First-principles data

Task: estimate the DFT-HSE06 result for N on O's site with added F near the interface of amorphous SiO2 on amorphous InGaZnO4 (model 2) (1.5 Å into the amorphous InGaZnO4 from interface 1) (remark: one site in one model; the glass itself may hold the carrier; the defect moves or rebonds away from this site; includes a wider rearrangement of the stack; an unsure charge correction; its depth differs with its charge; this method missed its lab check).
Answer: Et − Ev (+4/+3), a-InGaZnO4 1.80 eV and Et − Ev (+3/0), a-InGaZnO4 1.89 eV

Task: estimate the TASK result for C_O with added F near the a-Al2O3/a-InGaZnO4 interface (distance from interface 2 into the amorphous InGaZnO4: 6.3 Å) (remark: one site in one model; a metastable level in HSE06; the glass itself may hold the carrier; includes a wider rearrangement of the stack; its depth differs with its charge; the same calculation in HSE06 missed its lab check).
Answer: Et − Ev (+5/+4), a-InGaZnO4 1.92 eV